First-principles data

| formula | system | functional | remark | reaction energy for dissociation at 0 K [eV] |
|---|---|---|---|---|
| the gas-phase dissociation AsH(NEt2)2⁻ → AsH(NEt2) + NEt2⁻ | - | ωB97M-V//ωB97X-D3(BJ) | not checked against measurements; the ion is at best metastable | 0.98 |
| gas-phase dissociation Nb(iPr)Cl4⁺ → Nb(iPr)Cl3 + Cl⁺ | - | ωB97M-V//ωB97X-D3(BJ) | not checked against measurements | 7.58 |
| gas-phase dissociation CrO2Et2⁺ (rearranged) → CrO2Et + C2H5⁺ | - | ωB97M-V//ωB97X-D3(BJ) | not checked against measurements; unsure, as CCSD(T) disagrees; the double hybrid and the other functionals disagree | 2.11 |
| gas-phase dissociation MgCp(iPr)⁻ → Mg(iPr) + Cp⁻ | - | ωB97M-V//ωB97X-D3(BJ) | not checked against measurements; the ion is at best metastable | 1.70 |
| gas-phase dissociation AsCl2(hmds)⁺ → AsCl2 + hmds⁺ (rearranged) | hmds: bis(trimethylsilyl)amido | ωB97M-V//ωB97X-D3(BJ) | not checked against measurements | 0.17 |
| gas-phase dissociation NbPhF4⁻ → NbPhF3 + F⁻ | - | ωB97M-V//ωB97X-D3(BJ) | not checked against measurements | 3.95 |
| gas-phase dissociation Ru(acac)2(cod)⁻ → Ru(acac)(cod) + acac⁻ | acac: acetylacetonato, cod: 1,5-cyclooctadiene | ωB97M-V//ωB97X-D3(BJ) | not checked against measurements | 1.06 |
| gas-phase dissociation Se(OH)(OtBu)⁺ → Se(OH)⁺ + OtBu | - | ωB97M-V//ωB97X-D3(BJ) | not checked against measurements | 3.53 |